{"formula": "a-InGaZnO₄ model prepared by cooling at 270 K/ps", "case": "O atom (bonded to 1 In, 1 Ga and 1 Zn; 3.22 Å from the defect) at an O vacancy holding one H (charge +1; as H on metal; the missing O was bonded to 2 In and 1 Zn; nearest metals Zn at 1.9 Å, In at 2.1 Å, In at 2.3 Å, Ga at 3.2 Å and Ga at 3.3 Å)", "xc": "DFT-r2SCAN", "remark": "not checked against measurements; a learned potential made the glass; without the cell's charged background, about 0.2 eV higher per unit of positive charge; with the core hole its sign may differ", "initial-state O 1s core-level binding energy shift relative to the O average in the defect-free film [eV]": -0.29, "ΔEB(O 1s, initial state) with respect to the same site in the defect-free cell [eV]": 0.08}